First-principles data

| Compound | Case | Theory | Remark | Result |
|---|---|---|---|---|
| PtSe2 monolayer capped by ZrSSe (S-Zr-Se from the bottom), with the cap layer shifted 5/6 of the long in-plane cell diagonal from AbC CbA stacking | sites lettered from the bottom, anions upper-case, strained to a shared lattice, AbC AcB at 1/3 | r2SCAN+rVV10 | not checked against measurements | energy relative to AbC AcB stacking 33.04 meV per unit cell; interlayer spacing between the facing atomic planes 3.396 Å; electrostatic potential step (vacuum above minus below) -155.3 mV |
| a bilayer of BiTeI (Te-Bi-I from the bottom) in AbC CbA stacking | sites lettered from the bottom, anions in capitals | optB86b-vdW | not checked against measurements; sensitive to the choice of valence shells | energy relative to AbC AcB stacking 94.81 meV per unit cell; interlayer spacing between the facing atomic planes 3.972 Å |
| SnSSe/ZrSe2 heterobilayer (SnSSe on top, ordered S-Sn-Se from the bottom) at the midpoint between the AbC AcB and AbC BaC stackings | stacking sequence read from the bottom up, capital letters denote anions, lattice-matched by strain | r2SCAN+rVV10 | not checked against measurements | energy relative to AbC AcB stacking 20.53 meV per unit cell; interlayer spacing between the facing atomic planes 3.191 Å; electrostatic potential step (vacuum above minus below) 288.2 mV |